Computed values

r²SCAN+rVV10 gives H2O on F-functionalized α-cristobalite SiO2(101) (4.9 F per nm²) (molecular adsorption, coverage 0.61 nm⁻²) a deformation energy of the surface of 0.05 eV, a deformation energy of the adsorbate of 0.01 eV, an interaction energy of the deformed adsorbate and surface of -0.41 eV, a nonlocal dispersion term of the adsorption energy of -0.10 eV, a zero-point energy change on adsorption of 0.06 eV and a highest harmonic wavenumber of the adsorbate of 3885 cm-1.
r²SCAN+rVV10 gives Ta(NtBu)(NEt2)3 adsorbed on TiN(111), with a full layer of O in the places of the next N, and H on one O in three (coverage 0.62 per nm², intact) (remark: an idealized termination; at best metastable, as a reacted form is lower in r2SCAN+rVV10) a deformation energy of the surface of 0.21 eV, a deformation energy of the adsorbate of 0.34 eV, an interaction energy of the deformed adsorbate and surface of -2.04 eV and a nonlocal dispersion term of the adsorption energy of -1.05 eV.
r²SCAN+rVV10 predicts that MeNH2 adsorbed on bare Rh(111) (molecular adsorption, coverage 1.01 nm⁻²) has a deformation energy of the surface of 0.07 eV, a deformation energy of the adsorbate of 0.02 eV, an interaction energy of the deformed adsorbate and surface of -1.59 eV and a nonlocal dispersion term of the adsorption energy of -0.29 eV.
r²SCAN+rVV10 predicts that NH2 on dimer-reconstructed diamond(100) (2×1) with a single H on each dimer atom (molecular adsorption, coverage 0.99 nm⁻²) has a deformation energy of the surface of 0.00 eV, a deformation energy of the adsorbate of 0.00 eV, an interaction energy of the deformed adsorbate and surface of -0.16 eV, a nonlocal dispersion term of the adsorption energy of -0.09 eV, a zero-point energy change on adsorption of 0.05 eV and a highest harmonic wavenumber of the adsorbate of 3445 cm-1.